DFT results

Calculations on the (100) surface of Hf4N3 (I4/mmm) (11.3 Å film) with DFT (PBE) yield an E_surf of 1.54 J/m².
With PET-OMat-S (machine-learned potential), we obtain for the (10-10) vanadium aluminum carbide MAX phase surface (12.6 Å thick layer) an E_surf of 2.95 J/m².
Calculations on the (10-10) Nb2AlC MAX phase surface (10.8 Å thick layer) with DFT (PBE) yield an E_surf of 2.81 J/m².
With DFT (LDA), we obtain for the (001) monoclinic zirconia surface (P21/c, no. 14) (10.6 Å thick layer) (remark: doubtful: it includes the strain energy of another functional's geometry) an E_surf of 1.83 J/m². In the lab, ZrO2 (monoclinic, P21/c) shows a mean surface energy of 3.4 J/m² (surface enthalpy, anhydrous surface, averaged over facets, calorimetry on nanoparticles).
Calculations on the (001) titanium dioxide surface (Pnma, no. 62) (13.5 Å thick layer) with DFT (r2SCAN) yield an E_surf of 0.84 J/m². In experiments on TiO2 (rutile, P42/mnm), the mean surface energy is 2.2 J/m² (anhydrous surface).
With DFT (PBE), we obtain for the (10-10) surface of V2WC3 (P-62c) (12.8 Å film) (remark: doubtful: it includes the strain energy of another functional's geometry) an E_surf of 2.95 J/m².
With DFT (PBE), we obtain for the (100) PtNiGeSi surface (Pmn21, no. 31) (3.5 Å thick layer) (remark: doubtful: it includes the strain energy of another functional's geometry) an E_surf of 1.05 J/m².
With DFT (LDA), we obtain for the (010) ordered Ga0.75Al0.25N surface (Cm, no. 8) (4.7 Å thick layer) an E_surf of 2.32 J/m².
Calculations on the (10-10) zirconium nitride surface (P63/mmc, no. 194) (11.0 Å thick layer) with DFT (LDA) (remark: doubtful: it includes the strain energy of another functional's geometry) yield an E_surf of 2.61 J/m².
With DFT (LDA), we obtain for the (010) GeSi2N4 surface (P21/m, no. 11) (4.5 Å thick layer) (remark: doubtful: it includes the strain energy of another functional's geometry) an E_surf of 2.94 J/m².
With DFT (PBEsol), we obtain for the (11-20) SnGe2Se3 surface (P3m1, no. 156) (8.0 Å thick layer) an E_surf of 0.32 J/m².
Calculations on the (001) facet of Zr2Ag intermetallic (I4/mmm, no. 139) (11.9 Å thick layer) with DFT (PBEsol) yield an E_surf of 2.47 J/m².